Computed values

GGA-PBEsol gives Ni3Pd5Ag2Cu2In4 (Cm) an avg. distance from Ni to its 12 NNs of 2.744 Å and an avg. distance from Pd to its 12 NNs of 2.762 Å.

PET-OMAD-S (machine-learned potential) predicts that a (010)-oriented ordered W0.6Mo0.4 surface (Fmmm) (8.9 Å thick film) has a surface energy γ of 3.28 J m-2.